crystal; case; functional; remark; segregation energy per Dy atom from the film center, negative if favored [eV per Dy]
isolated slab with 6 metal-atom layers built from bulk P21/c HfO2 in the (001) orientation; 2×1 cell, bare, doped with 2 Dy for Hf and 1 O vacancy per 53 Å² cell, dopants in the second cation layer; one-shot HSE06 on r2SCAN+rVV10 orbitals and geometries; "the same calculation in r2SCAN+rVV10 missed its lab check; includes a lasting rearrangement of the host"; -0.324